Formula, Case, Functional, Remark, "Classical thermal barrier for electron capture from the 1D configuration-coordinate model, starting charge state +1 [eV]", Electron capture barrier from Marcus theory (initial charge state +1) [eV]
baddeleyite-type HfO2, "pair made of a titanium dopant on a hafnium site and an interstitial nitrogen atom (Ti_Hf–N_i), overall spin moment 0 μB when the defect charge is +1, 1 μB when it is 0, metastable arrangement when it is +1", HSE, "one charge is never the lowest (negative U); such barriers missed their lab check, and real ones can be far lower", 1.56, 1.43